formula	symmetry	system	functional	result
LaNbO₃(TeO₃)	P1̄, #2	-	r²SCAN	lattice thermal conductivity in its best direction at 300 K by the Boltzmann equation in r2SCAN 3.79 W/(m K)
Cu3Se4	R-3m	-	r²SCAN	root-mean-square Fermi velocity 3.08 10⁵ m/s; plasma frequency along a 3.39 eV; plasma frequency along b 3.39 eV; plasma frequency along c 2.80 eV
BaCa₂Cd₄Zn₂P₆	C2/m, #12	-	r²SCAN	ratio of r2SCAN's gap to the mean electron mass 5.2 eV/mₑ
HfNF	F-43m	temperature: 300, grain: 20	Boltzmann equation in PET-MAD, on a structure that the potential relaxed and DFT didn't	mean lattice thermal conductivity at 300 K by the Boltzmann equation in a learned potential 7.65 W/(m K); lattice thermal conductivity in its best direction at 300 K by the Boltzmann equation in a learned potential 7.65 W/(m K); lattice thermal conductivity in its worst direction at 300 K by the Boltzmann equation in a learned potential 7.65 W/(m K); ratio of the best direction's lattice thermal conductivity to the worst's at 300 K by the Boltzmann equation in a learned potential 1.00; mean lattice thermal conductivity with one isotope of each element at 300 K by the Boltzmann equation in a learned potential 7.66 W/(m K); mean width of the phonons, as a share of their frequency, at 300 K by the Boltzmann equation in a learned potential 5.40 %